When a missing Zn atom in ZnO (charge +1, spin 3/2, about C3v symmetry, nucleus: O with 3 Zn at 2.00 to 2.01 Å, with the most spin, mean of 3 alike) is calculated with PBEsol on HSE06 geometries, the isotropic ¹⁷O hyperfine coupling a is -5.82 MHz, the axial ¹⁷O hyperfine coupling b (A∥ = a + 2b) is -17.8 MHz, the quadrupole coupling eQVzz/h of ¹⁷O is -2.51 MHz and the net spin on the atom (in its Voronoi cell) is 0.428 electrons. We ran DFT-HSE06 on a pair made of N substituting for O and H in an interstitial position in InGaZnO4 (P2/m, monoclinic) (cation-ordered phase, lowest-total-energy configuration at each defect charge) (remark: not checked against measurements) and found that its lowest principal value of the elastic dipole (positive if it expands the crystal) (charge 0) is 3.4 eV, its middle principal value of the elastic dipole (positive if it expands the crystal) (charge 0) is 4.0 eV and its highest principal value of the elastic dipole (positive if it expands the crystal) (charge 0) is 6.6 eV. We ran DFT-r2SCAN on an O atom (of a hydroxyl; neighbours Zn at 1.96 Å (which has 4 O), In at 2.20 Å (4 O), In at 2.23 Å (6 O); H at 0.992 Å; 0.99 Å from the defect) at interstitial H (charge -1; as a hydroxyl; nearest metals Zn at 2.5 Å, Ga at 2.6 Å, In at 2.8 Å, In at 2.9 Å and In at 3.0 Å) in In-Ga-Zn oxide (amorphous, 2:3:1 metal atomic ratio) (remark: not checked against measurements; a learned potential made the glass; metals trap two of the electrons, and in HSE06 such forms are almost never as stable as charge +1; includes a lasting rearrangement of the glass; without the cell's charged background, about 0.2 eV higher per unit of positive charge; with the core hole its sign may differ) and found that its initial-state O 1s binding-energy shift (relative to its element's mean in the defect-free film) is -0.15 eV and its initial-state O 1s binding-energy shift (relative to the same atom without the defect) is 0.31 eV. When the gas-phase formation of NbBr4Cl and Al(CH3)2Br from NbBr5 and Al(CH3)2Cl via ligand exchange is calculated with PW6B95-D3(BJ)//ωB97X-D3(BJ) (remark: not checked against measurements), the reaction enthalpy at 298 K is 2.9 kJ/mol. We ran rev-vdW-DF2 on C* on Rh(100) (C at its most stable site, 1.7 atoms/nm²) and found that its vibrational frequency of C in the fixed host (lowest of three modes) is 322 cm⁻¹, its vibrational frequency of C in the fixed host (middle of three modes) is 537 cm⁻¹ and its vibrational frequency of C in the fixed host (highest of three modes) is 541 cm⁻¹. We ran LAK on r2SCAN geometries on an H atom (of a hydroxyl; nearest O at 0.974 and 2.14 Å; its O has Ga at 1.96 Å (which has 5 O), Ga at 2.02 Å (5 O), Ga at 2.30 Å (5 O)) at interstitial H (charge -1; as a hydroxyl; nearest metals Ga at 2.5 Å, Ga at 2.6 Å, Ga at 2.6 Å, Ga at 2.7 Å and Ga at 2.8 Å) in amorphous Ga-Zn oxide (Ga:Zn = 5:1) (remark: such values missed their lab check, which had only other elements; a learned potential made the glass; metals trap two of the electrons, and in HSE06 such forms are almost never as stable as charge +1) and found that its quadrupole coupling C_Q of ²H is 0.266 MHz and its field-gradient asymmetry η is 0.03. When an F atom (in F5W; bonded to W; one of 5 alike) of reacted WF6 (split into CH3F5W (with CH3 from the slab, with no bond to the surface) and F (on Si)) on α-cristobalite SiO2(101) slab with 4.9 Si-bound CH3 per nm² of surface (coverage = 0.61/nm2) is calculated with HSE06 ΔSCF on r2SCAN+rVV10 geometries (remark: not checked against measurements; other products may be lower), the core-level F 1s binding-energy shift (relative to F bonded to W in gaseous WF6) is -2.15 eV. We ran CCSD(T)//ωB97X-D3(BJ) on the gas-phase ion-pair formation e⁻ + ZnMe(SH) → ZnMe⁺ + SH⁻ + e⁻ (remark: not checked against measurements) and found that its thermochemical threshold energy at 0 K is 8.76 eV. When the gas-phase dissociative ionization e⁻ + NbO(OMe) → Nb(OMe)⁺ + O + 2 e⁻ is calculated with ωB97M-V//ωB97X-D3(BJ) (remark: not checked against measurements), the thermochemical threshold energy at 0 K is 13.48 eV. When a free-standing 0.68 nm thick (110) film of WSi2 (I4/mmm) (3 atomic layers, with 5.6 N atoms/nm² adsorbed in an ordered layer on the top face, 300 K, current along [1-1-1]) is calculated with RPBE on rescaled r2SCAN geometries (remark: not checked against measurements), the ballistic conductance per width (Fermi level shifted by -0.2 eV) is 6.67 G₀/nm, the ballistic conductance per width (Fermi level shifted by -0.1 eV) is 6.22 G₀/nm, the ballistic conductance per width (Fermi level shifted by +0.1 eV) is 5.68 G₀/nm and the ballistic conductance per width (Fermi level shifted by +0.2 eV) is 4.80 G₀/nm. When NO overlayer on Mo(321) (1.11 nm² surface supercell) is calculated with rev-vdW-DF2 (remark: at best metastable in rev-vdW-DF2), the mean adsorption energy per adsorbate (negative if bound) (0.9 per nm²) is -3.62 eV and the mean adsorption energy per adsorbate (negative if bound) (3.6 per nm²) is -3.72 eV. We ran ωB97M(2)//PBE0-D3(BJ) on the gas-phase reaction MoHF4 → MoF3 + HF (remark: not checked against measurements; the products need a change of spin) and found that its activation enthalpy at 298 K (one step) is 152.3 kJ/mol. When polar orthorhombic ZrO2 (space group Pca2_1) with 9.38% of the cations replaced by Al and 9.38% by V (zero external stress, random alloy modelled by one Zr26Al3V3O64 SQS) is calculated with r2SCAN+rVV10 (remark: the polar phase is strongly distorted), the mean Bader charge of Al is 2.59 e, the mean Bader charge of Zr is 2.69 e, the mean Bader charge of V is 2.35 e and the mean Bader charge of O is -1.32 e. We ran DFT-r2SCAN on beryllium in place of an titanium atom in amorphous Ti42C17N41 (unweighted average over sites) (remark: a learned potential made the glass) and found that its magnetic moment of Be is 0.0 μB and its distance from Be to its nearest atom is 1.69 Å. We ran HSE06 on r2SCAN geometries on the 90° Shockley partial dislocation in Si (Fd-3m, cubic) (Burgers vector 1/6⟨112⟩, line along ⟨110⟩, glide plane (111), core structure: glide set, with the double-period reconstruction, dipole array with cores 19 Å apart) (remark: not checked against measurements) and found that its line energy (core, elastic and stacking fault parts) is 0.541 eV/Å. When the aqueous reaction H3PO4 + Si(OH)3(OS(O)2(OH)) → Si(OH)3(OP(O)(OH)2) + H2SO4 (undissociated molecules at 1 mol/L in pure water, no explicit solvent) is calculated with LC-ωPBE-D3(BJ)/SMD//B3LYP-D4 (remark: checked against only a few measurements), the Gibbs energy of reaction at 25 °C is -7.4 kJ/mol. We ran HISS on defect complex of an oxygen vacancy and an added nitrogen atom near the a-HfO2/a-In2O3 heterointerface (depth in a-HfO2 = 0.0 Å, relative to interface 1) (remark: one site in one model; a metastable level in HSE06; the same calculation in HSE06 missed its lab check) and found that its transition level above valence band of amorphous In2O3 (+1/0) is 2.59 eV and its transition level above valence band of amorphous In2O3 (0/-1) is 2.14 eV. When thiophene adsorbed on bare θ-TaN(0001), ending in Ta (molecular adsorbate, areal density 1.12 nm⁻²) is calculated with rev-vdW-DF2 (remark: the surface is metastable, as it has a lower form; at best metastable, as a reacted form is lower in r2SCAN+rVV10), the shortest bond from adsorbate C to surface Ta is 2.15 Å. When a surface Si atom (bonded to 4 Ni and Si, and to Cl of the adsorbate; 0.1 Å below the adsorbate-free surface's top heavy atom) beside intact adsorbed SiMeCl3 on pristine (010) facet of Pnma NiSi (smallest lattice constant b) (coverage = 0.89/nm2) is calculated with PBEsol ΔSCF on r2SCAN+rVV10 geometries (remark: its lab check passed, but had no case like this; the thin slab distorts; the surface is metastable, as it has a lower form; at best metastable, as a reacted form is lower), the core-level Si 2p3/2 binding energy (from the Fermi level, calibrated to one measured line) is 100.10 eV and the core-level Si 2p3/2 binding-energy shift (relative to the substrate's own line) is 0.33 eV. When the etch step *RuO + *Cl → RuOCl(g) (the Ru is an adatom, and takes Cl from the terrace) on Ru(0001) with 4.0 Cl per nm² on its terrace (1.01 nm² cell) is calculated with r2SCAN+rVV10 (remark: not checked against measurements; a structure isn't fully relaxed; the open-shell product is less sure), the reaction energy (to the separated products) is 5.14 eV and the desorption energy of the gaseous product (from its lowest adsorbed form found) is 5.70 eV. We ran rev-vdW-DF2 on cyclo-CH2CHCHCHCHCHCHCH adsorbed on Cu(111) and found that its net Bader charge on the adsorbate is -0.41 e, its work function change on adsorption (one adsorbate per 0.9 nm²) is -1.05 eV and its highest harmonic wavenumber of the adsorbate is 3032 cm-1. We ran PBE0-D3(BJ)//ωB97X-D3(BJ) on the reaction AlCl3(PH3)(g) + e⁻ → AlCl3⁻(g) + PH3(g) (remark: not checked against measurements) and found that its thermochemical threshold energy at 0 K is -0.58 eV. When the gas-phase dissociative ionization e⁻ + HO2 → O2⁺ + H + 2 e⁻ (parent molecule: hydroperoxyl radical) is calculated with B2GP-PLYP-D3(BJ)//ωB97X-D3(BJ) (remark: not checked against measurements), the thermochemical threshold energy at 0 K is 14.04 eV. We ran DFT (LDA) on P21/c Hf0.5Zr0.5O2 with 6.25% of the cations replaced by La and 6.25% by Ta (zero external stress, random alloy modelled by one Hf14Zr14La2Ta2O64 SQS) (remark: not checked against measurements) and found that its energy relative to the polar Pca21 phase is -24.2 meV per formula unit. When the mean line of the regular O atoms inside the orthorhombic Hf0.5Zr0.5O2 in a stack of orthorhombic Hf0.5Zr0.5O2(100)/amorphous Al2O3 stack is calculated with PBEsol on HSE06 geometries (remark: one small model of the interface; the alloy is an ordered stand-in), the standard deviation over atoms of the initial-state O 1s shift is 0.18 eV. When a pair made of F substituting for O and a missing O atom in monoclinic ZrO2 (charge 0, spin 1/2, on the O site with 4 Zr at a mean 2.21 Å and the O site with 3 Zr at a mean 2.09 Å, about C1 symmetry, nucleus: Zr with 5 O at 2.11 to 2.23 Å and 1 F at 2.23 Å, with the most spin) is calculated with DD-PBE0 on HSE06 geometries, the net spin on the atom (in its Voronoi cell) is 0.400 electrons. When the Sb_Ta defect 4.0 Å beneath the Al-terminated (110) surface of Al3Ta (structural relaxation displaces antimony from the site) is calculated with r2SCAN+rVV10 on rescaled rev-vdW-DF2 geometries (remark: the same calculation in rev-vdW-DF2 missed its lab check on pure metals), the substitution energy (Sb taken from gaseous SbH3 minus 3/2 H2, Ta returned to solid Ta) is 2.08 eV. We ran ωB97M-V//ωB97X-D3(BJ) on the gas-phase dissociation SiMe2 → SiMe + CH3 (remark: not checked against measurements) and found that its bond dissociation energy at 0 K is 3.22 eV. When rhenium in place of an tantalum atom in amorphous Ta36Si14N50 (unweighted average over sites) is calculated with RPBE on r2SCAN geometries (remark: not checked against measurements; a learned potential made the glass; only 1 site gave a value; sites were chosen for an easy hop of the host's atom), the binding energy to a neighbouring Ta vacancy (positive if they attract) is -1.06 eV. We ran B2GP-PLYP-D3(BJ)//ωB97X-D3(BJ) on the gas-phase dissociative ionization e⁻ + SiCl3(NMe2) → SiCl3 + NMe2⁺ + 2 e⁻ (remark: not checked against measurements; a ground state's spin is unsure; the ion is taken intact, though it has a lower isomer) and found that its thermochemical threshold energy at 0 K is 12.97 eV. We ran r2SCAN + Landauer transport on the Σ13 (31-40)[0001] symmetric tilt grain boundary in hcp Os (remark: this method missed its lab check; may not be converged) and found that its specific resistance is 1.11 fΩ m², its mean electron reflection probability is 56.2 % and its Landauer conductance per area is 0.5052 ×10¹⁵ S/m². We ran DFT-PBEsol on an O vacancy in a stack of amorphous HfO2 between TaN(001) electrodes with 4.8 more O per nm² (2.0 Å from the electrode's outer plane at interface 1, at a site bonded to 2 Hf + 1 Ta, 8.0×10¹³ per cm²) (remark: one site in one model; includes another atom's leaving its site; only metastable here) and found that its number of Bader electrons that the electrode gains from the defect is 1.10.